Relaxed structures from a DFT study of Ge on In's site at the In core of the 30° Shockley partial in InP (F-43m)

They can include metastable forms and reference structures, such as a clean host or a free molecule. Learned potentials proposed many of the starting structures, and made any amorphous part.

The defect in the dipole's cell (GeIn287P288, charge +3), relaxed in r2SCAN:
576
Lattice="22.3452 -20.4671 0.9988 21.172 20.4671 -0.9253 0 0 16.707" pbc="T T T"
P 13.007 9.784 -0.404
P 27.513 9.784 -0.256
In 15.432 10.629 -0.283
In 29.911 10.638 -0.347
P 15.464 13.201 -0.266
P 17.895 6.388 -0.228
P 25.14 6.375 -0.192
In 20.311 7.227 -0.191
In 27.535 7.237 -0.246
P 20.285 9.783 -0.211
In 22.697 10.629 -0.205
P 22.7 13.185 -0.17
In 17.894 14.038 -0.184
In 25.106 14.036 -0.203
In 25.201 3.825 -0.124
P 17.961 16.601 -0.1
P 25.129 16.59 -0.123
In 20.39 17.468 -0.072
In 15.864 0.441 0.037
In 22.95 0.414 0.031
P 13.525 -0.481 0.14
In 20.706 -2.984 0.174
In 13.552 -3.035 0.292
In 27.99 -2.997 0.258
P 30.523 -7.239 0.399
P 32.952 -3.765 0.396
In 11.179 -6.565 0.481
In 32.94 -6.363 0.498
P 11.229 -4.052 0.492
P 8.742 -7.291 0.615
In 6.348 -3.011 0.733
In 35.361 -2.922 0.856
P 6.388 -0.448 0.866
In 4.055 0.466 0.983
P 42.921 -0.437 1.076
In 40.533 0.435 1.132
P 4.407 2.999 1.239
P 35.434 -0.318 1.304
In 6.861 3.828 1.302
P 6.921 6.385 1.42
In 35.92 3.869 1.527
P 9.973 -0.639 1.629
P 35.953 6.412 1.556
In 9.36 7.194 1.618
P 11.893 2.918 1.717
P 33.511 2.976 1.73
In 31.135 7.299 1.712
P 31.135 9.834 1.73
In 11.796 10.653 1.667
In 14.303 3.821 1.845
P 14.245 6.38 1.764
P 28.756 6.402 1.836
In 16.667 7.227 1.849
P 16.653 9.788 1.815
In 26.308 10.634 1.841
In 28.79 3.855 1.914
P 21.524 6.377 1.906
In 23.93 7.228 1.898
P 23.904 9.781 1.882
In 19.074 10.63 1.875
P 19.092 13.191 1.907
P 26.305 13.185 1.873
In 21.509 14.043 1.926
P 31.453 -0.349 2.036
P 19.185 2.975 1.957
P 26.415 2.97 1.97
In 21.593 3.823 1.976
P 21.564 16.602 2.013
In 23.978 17.468 1.991
P 24.179 -0.446 2.126
In 12.244 0.407 2.143
In 19.357 0.427 2.14
In 26.563 0.421 2.105
In 21.944 -16.613 2.237
P 16.957 -0.426 2.187
P 19.526 -17.479 2.281
P 22.008 -14.057 2.329
In 24.429 -13.206 2.337
In 21.995 -6.395 2.342
P 21.931 -3.84 2.268
In 17.107 -2.978 2.3
In 24.34 -2.998 2.281
In 17.196 -13.198 2.393
P 17.197 -10.648 2.422
P 24.452 -10.645 2.371
In 19.609 -9.795 2.373
In 26.874 -9.801 2.419
P 19.584 -7.241 2.357
P 26.873 -7.234 2.39
In 14.757 -6.398 2.445
P 14.713 -3.845 2.407
P 29.267 -3.802 2.373
In 31.686 -2.931 2.432
Ge 33.531 0.704 2.402
In 29.295 -6.383 2.467
In 9.963 -3.103 2.474
P 31.728 -10.693 2.564
In 12.377 -9.807 2.564
P 12.36 -7.264 2.606
P 34.167 -7.23 2.605
In 7.536 -6.439 2.712
In 36.597 -6.403 2.807
P 7.56 -3.889 2.772
In 7.818 0.425 2.799
P 36.656 -3.826 2.885
In 39.113 -3.013 2.993
P 2.96 -0.439 3.087
In 0.574 0.437 3.136
P 39.336 -0.457 3.2
In 36.972 0.413 3.301
P 8.133 2.924 3.375
P 37.114 2.974 3.566
In 10.592 3.717 3.745
P 10.584 6.303 3.728
In 34.779 7.285 3.658
In 32.35 3.984 3.807
P 32.357 6.499 3.785
In 13.001 7.202 3.835
P 13.007 9.78 3.774
In 29.925 10.661 3.832
In 27.544 7.251 3.929
P 27.524 9.799 3.921
In 15.431 10.63 3.893
P 15.456 13.201 3.906
P 15.527 2.969 3.971
P 30.017 2.989 3.982
In 17.951 3.818 4.029
P 17.887 6.376 3.95
P 25.15 6.383 3.986
In 20.304 7.224 3.988
P 20.285 9.783 3.966
In 22.698 10.636 3.973
P 22.713 13.195 4.007
In 17.885 14.034 3.996
In 25.123 14.054 3.975
In 30.14 0.43 4.14
P 22.816 2.97 4.074
In 25.207 3.831 4.052
P 17.945 16.597 4.087
P 25.186 16.614 4.054
In 20.371 17.46 4.11
P 27.776 -0.451 4.207
P 20.595 -0.435 4.218
In 15.666 0.425 4.237
In 22.986 0.421 4.211
P 23.128 -17.475 4.322
In 25.555 -16.614 4.332
In 18.343 -16.607 4.381
P 25.629 -14.057 4.429
In 20.809 -13.198 4.422
P 23.215 -7.239 4.436
In 18.383 -6.39 4.448
P 18.324 -3.838 4.381
P 25.575 -3.844 4.385
In 20.724 -2.987 4.351
In 27.986 -3 4.433
P 13.226 -0.435 4.368
P 18.395 -14.054 4.465
In 28.055 -13.215 4.499
P 20.817 -10.642 4.458
P 28.091 -10.649 4.517
In 16.008 -9.79 4.521
In 23.234 -9.797 4.455
P 15.98 -7.244 4.515
In 25.633 -6.404 4.466
In 13.478 -2.984 4.474
P 13.606 -10.649 4.616
In 30.518 -9.81 4.631
P 30.534 -7.228 4.572
P 33.002 -3.745 4.556
In 11.115 -6.353 4.667
In 32.952 -6.345 4.663
P 11.06 -3.765 4.685
P 8.736 -7.258 4.794
In 6.433 -3.003 4.903
In 35.464 -3.009 4.996
P 6.725 -0.443 4.993
In 4.28 0.425 5.128
In 33.626 0.666 5.186
P 42.875 -0.446 5.269
In 40.5 0.435 5.328
P 35.835 -0.485 5.409
P 4.441 2.979 5.405
In 6.883 3.81 5.46
P 6.931 6.374 5.582
In 35.977 3.936 5.655
P 35.989 6.467 5.731
P 33.587 3.111 5.841
In 9.363 7.195 5.786
In 11.794 10.655 5.841
P 11.841 2.884 5.925
P 14.23 6.357 5.946
In 31.141 7.295 5.895
P 31.137 9.831 5.908
In 14.273 3.791 6.034
P 28.759 6.401 6.01
In 16.655 7.216 6.025
P 16.647 9.78 5.991
In 26.305 10.629 6.017
P 19.19 2.977 6.131
P 26.421 2.97 6.146
In 21.596 3.826 6.149
In 28.795 3.854 6.052
P 21.525 6.379 6.081
In 23.931 7.228 6.072
P 23.901 9.78 6.059
In 19.069 10.625 6.052
P 19.091 13.188 6.083
P 26.298 13.179 6.056
In 21.509 14.043 6.101
P 31.509 -0.383 6.201
P 21.567 16.603 6.184
In 23.982 17.477 6.152
P 16.975 -0.435 6.285
P 24.191 -0.441 6.317
In 19.368 0.428 6.276
In 26.581 0.422 6.293
In 21.937 -16.61 6.417
P 19.52 -17.479 6.456
P 22.004 -14.055 6.504
In 24.422 -13.198 6.515
P 24.449 -10.641 6.546
P 19.59 -7.229 6.541
In 22.002 -6.389 6.522
P 14.714 -3.854 6.532
P 21.937 -3.834 6.453
P 29.269 -3.821 6.538
In 17.106 -2.985 6.456
In 24.346 -2.993 6.459
In 17.227 -13.168 6.566
P 17.211 -10.623 6.606
In 19.623 -9.781 6.553
In 26.872 -9.802 6.597
P 26.87 -7.237 6.565
In 14.763 -6.405 6.601
In 29.292 -6.394 6.64
In 31.685 -2.936 6.571
In 12.106 0.4 6.564
P 31.727 -10.693 6.736
In 12.378 -9.812 6.695
P 12.363 -7.27 6.693
P 34.163 -7.229 6.779
In 7.529 -6.453 6.905
In 9.927 -3.102 6.915
In 36.601 -6.432 7
P 7.528 -3.907 6.995
P 36.665 -3.864 7.092
In 39.105 -3.01 7.186
P 2.987 -0.428 7.184
In 7.675 0.441 7.227
In 0.593 0.437 7.269
P 39.329 -0.452 7.423
In 36.98 0.479 7.491
P 8.087 2.96 7.577
P 9.93 -0.629 7.74
P 37.118 3.018 7.727
In 34.776 7.315 7.825
In 10.559 3.737 7.941
In 32.355 3.931 7.929
P 10.573 6.317 7.907
P 13.005 9.783 7.948
P 32.374 6.463 7.96
In 12.995 7.206 8.011
In 29.913 10.637 8.011
P 15.556 2.975 8.144
P 30.012 3.008 8.147
P 17.892 6.391 8.127
In 27.539 7.237 8.102
P 20.282 9.785 8.145
P 27.515 9.783 8.098
In 15.433 10.621 8.075
P 15.464 13.19 8.097
P 22.81 2.967 8.25
In 17.966 3.839 8.201
In 25.203 3.826 8.225
P 25.143 6.377 8.162
In 20.309 7.229 8.164
In 22.695 10.631 8.151
P 22.697 13.187 8.186
In 17.891 14.036 8.175
In 25.104 14.037 8.153
P 25.126 16.591 8.235
In 30.206 0.472 8.257
P 17.958 16.6 8.269
In 20.388 17.467 8.29
P 20.554 -0.429 8.399
P 27.84 -0.443 8.378
In 15.862 0.442 8.391
In 22.957 0.417 8.386
P 23.135 -17.476 8.493
In 25.563 -16.618 8.494
In 20.709 -2.98 8.527
P 13.524 -0.481 8.494
In 18.361 -16.599 8.561
P 25.631 -14.06 8.596
P 18.404 -14.048 8.642
In 20.818 -13.194 8.602
P 20.826 -10.639 8.636
In 23.241 -9.794 8.634
P 23.223 -7.236 8.613
In 18.372 -6.381 8.626
In 25.639 -6.399 8.641
P 18.303 -3.826 8.56
P 25.589 -3.838 8.56
In 13.552 -3.034 8.646
In 28.004 -2.999 8.598
In 28.061 -13.23 8.666
P 28.09 -10.662 8.692
In 15.996 -9.777 8.697
P 15.962 -7.227 8.696
P 30.527 -7.24 8.748
P 32.969 -3.759 8.726
P 13.581 -10.61 8.793
In 30.516 -9.821 8.807
In 11.18 -6.564 8.834
In 32.944 -6.359 8.84
P 11.229 -4.051 8.845
P 8.743 -7.292 8.971
In 6.347 -3.011 9.09
In 35.418 -3.026 9.162
P 6.384 -0.448 9.224
In 4.05 0.464 9.344
P 42.932 -0.439 9.449
P 35.716 -0.457 9.533
In 40.546 0.433 9.513
P 4.403 2.998 9.595
In 6.858 3.826 9.657
In 35.993 3.946 9.828
P 6.919 6.383 9.774
P 35.984 6.472 9.895
P 9.972 -0.64 9.983
In 33.556 0.677 9.954
P 33.572 3.157 10.043
In 9.358 7.192 9.971
In 11.792 10.65 10.019
P 11.892 2.918 10.071
P 14.243 6.381 10.118
In 31.15 7.284 10.062
P 31.141 9.822 10.086
In 14.301 3.822 10.199
In 28.791 3.857 10.23
P 28.764 6.402 10.185
In 16.666 7.228 10.206
P 16.65 9.79 10.178
P 23.904 9.781 10.235
In 19.072 10.631 10.232
In 26.309 10.633 10.194
P 26.307 13.185 10.226
P 19.184 2.976 10.31
P 26.422 2.968 10.317
In 21.592 3.824 10.327
P 21.524 6.378 10.259
In 23.931 7.228 10.25
P 19.089 13.192 10.267
In 21.506 14.043 10.284
In 23.975 17.468 10.349
P 31.391 -0.437 10.438
In 26.592 0.42 10.446
P 21.56 16.603 10.376
P 16.957 -0.425 10.54
P 24.201 -0.441 10.475
In 12.243 0.407 10.497
In 19.358 0.428 10.492
P 19.529 -17.479 10.638
In 21.947 -16.614 10.595
P 21.938 -3.833 10.619
In 24.348 -2.994 10.63
P 22.009 -14.058 10.683
In 17.228 -13.167 10.739
In 24.429 -13.209 10.691
P 24.449 -10.649 10.724
In 19.623 -9.781 10.725
P 19.591 -7.229 10.71
P 26.863 -7.246 10.742
In 22.002 -6.388 10.693
P 29.252 -3.835 10.72
In 17.108 -2.977 10.653
P 17.21 -10.623 10.773
In 26.87 -9.811 10.772
In 14.758 -6.397 10.798
In 29.284 -6.409 10.818
P 14.714 -3.844 10.761
In 9.964 -3.104 10.828
In 31.677 -3.001 10.773
P 31.725 -10.696 10.917
In 12.379 -9.808 10.916
P 12.362 -7.264 10.96
P 34.16 -7.233 10.956
In 7.538 -6.443 11.069
P 7.561 -3.892 11.127
In 36.594 -6.423 11.175
In 7.819 0.426 11.153
P 36.644 -3.847 11.262
In 39.093 -3.015 11.356
P 2.952 -0.439 11.451
In 0.564 0.435 11.511
P 39.293 -0.451 11.577
In 36.947 0.483 11.649
P 8.134 2.925 11.729
P 37.105 3.022 11.907
In 34.787 7.284 12.008
In 10.593 3.718 12.099
In 32.319 3.957 12.148
P 10.583 6.304 12.083
P 32.369 6.476 12.148
P 13.005 9.783 12.128
In 13 7.204 12.189
In 29.931 10.648 12.189
P 15.527 2.969 12.324
P 29.991 3.005 12.332
P 17.887 6.375 12.305
P 25.152 6.381 12.336
In 20.304 7.223 12.341
In 27.547 7.25 12.277
P 20.286 9.781 12.32
P 27.527 9.797 12.273
In 15.427 10.636 12.257
In 22.699 10.634 12.326
P 15.448 13.21 12.283
In 25.125 14.052 12.328
P 22.816 2.969 12.423
In 17.951 3.817 12.382
In 25.207 3.829 12.398
P 22.715 13.193 12.36
In 17.879 14.04 12.355
P 25.189 16.613 12.407
In 30.128 0.471 12.496
P 17.93 16.605 12.452
In 20.36 17.463 12.47
P 27.783 -0.457 12.567
P 20.6 -0.435 12.568
In 15.665 0.424 12.591
In 22.993 0.42 12.556
P 23.123 -17.476 12.684
In 18.356 -16.599 12.738
In 25.551 -16.616 12.69
P 18.326 -3.837 12.734
P 25.574 -3.845 12.738
In 20.727 -2.987 12.703
P 13.226 -0.436 12.721
P 25.625 -14.06 12.785
P 18.396 -14.047 12.819
In 20.813 -13.195 12.777
P 20.818 -10.64 12.812
In 23.235 -9.797 12.809
P 23.213 -7.239 12.79
In 18.384 -6.389 12.802
In 25.631 -6.406 12.819
In 13.479 -2.986 12.828
In 27.989 -3.012 12.781
In 28.052 -13.22 12.854
P 28.086 -10.656 12.872
In 16.009 -9.789 12.874
P 15.98 -7.243 12.869
P 30.523 -7.242 12.928
P 32.968 -3.772 12.921
P 13.606 -10.651 12.97
In 30.513 -9.821 12.986
In 11.117 -6.357 13.022
In 32.943 -6.371 13.023
P 11.06 -3.769 13.039
P 8.74 -7.268 13.149
In 6.436 -3.003 13.255
P 6.728 -0.443 13.346
In 35.414 -3.019 13.351
In 4.284 0.425 13.483
P 42.832 -0.441 13.637
P 35.685 -0.446 13.714
In 40.445 0.436 13.712
P 4.443 2.978 13.76
In 6.884 3.811 13.814
P 6.931 6.374 13.937
In 35.982 3.939 14.025
P 35.979 6.466 14.091
In 9.364 7.195 14.141
In 33.524 0.669 14.2
P 33.561 3.15 14.231
In 11.795 10.655 14.198
P 11.842 2.884 14.278
P 14.23 6.357 14.299
In 31.151 7.271 14.263
P 16.648 9.779 14.347
P 31.141 9.812 14.266
In 14.274 3.791 14.387
In 28.772 3.868 14.417
P 21.526 6.376 14.433
P 28.757 6.408 14.364
In 16.656 7.215 14.379
In 23.931 7.225 14.423
P 23.903 9.778 14.411
In 19.071 10.625 14.404
In 26.306 10.627 14.369
P 19.094 13.187 14.433
P 26.3 13.177 14.407
P 19.191 2.974 14.483
P 26.409 2.966 14.496
In 21.597 3.823 14.501
In 21.511 14.042 14.452
P 21.57 16.602 14.533
In 23.984 17.476 14.502
P 31.36 -0.451 14.615
P 16.976 -0.437 14.637
In 19.369 0.425 14.626
P 24.185 -0.444 14.669
In 26.573 0.418 14.65
P 19.504 -17.48 14.823
In 21.927 -16.613 14.777
P 21.935 -3.836 14.806
In 17.106 -2.987 14.809
In 24.344 -2.997 14.814
P 21.996 -14.058 14.862
In 17.222 -13.17 14.922
In 24.416 -13.203 14.871
P 24.442 -10.646 14.901
In 19.62 -9.784 14.907
P 19.587 -7.232 14.895
P 26.858 -7.247 14.92
In 22 -6.392 14.876
P 14.714 -3.857 14.887
P 29.238 -3.841 14.901
In 12.107 0.4 14.917
P 17.207 -10.626 14.961
In 26.865 -9.811 14.952
P 12.363 -7.278 15.049
In 14.762 -6.409 14.956
In 29.279 -6.413 14.997
In 31.66 -3.011 14.959
P 31.727 -10.692 15.093
In 12.379 -9.821 15.053
P 34.159 -7.227 15.141
In 7.53 -6.454 15.255
P 7.53 -3.909 15.346
In 9.929 -3.103 15.268
In 36.584 -6.39 15.367
P 36.614 -3.804 15.478
In 39.073 -3.003 15.545
P 2.985 -0.428 15.533
In 0.591 0.437 15.615
In 7.68 0.442 15.579
P 39.204 -0.438 15.796
In 36.826 0.485 15.912
P 8.09 2.961 15.93
P 9.932 -0.63 16.092
P 37.081 3.017 16.108
In 34.768 7.297 16.199
In 10.561 3.738 16.295
P 10.575 6.318 16.261
P 32.369 6.434 16.343
In 32.328 3.896 16.361
In 12.997 7.207 16.365
P 15.557 2.974 16.497
P 29.973 3.014 16.506
P 22.808 2.965 16.604
In 17.968 3.835 16.553
P 27.803 -0.445 16.75
In 30.156 0.488 16.676
P 23.135 -17.477 16.845
In 25.564 -16.617 16.847
P 20.549 -0.432 16.751
In 18.337 -16.605 16.926
P 25.63 -14.06 16.95
P 18.301 -3.831 16.913
P 25.579 -3.843 16.918
P 18.388 -14.054 17.001
In 20.805 -13.2 16.959
In 28.061 -13.23 17.021
P 28.089 -10.662 17.047
P 20.818 -10.645 16.991
In 23.234 -9.798 16.99
P 23.218 -7.241 16.969
In 18.368 -6.386 16.981
In 25.634 -6.402 16.999
In 15.991 -9.787 17.055
P 15.959 -7.235 17.052
P 13.578 -10.626 17.152
In 30.514 -9.821 17.164
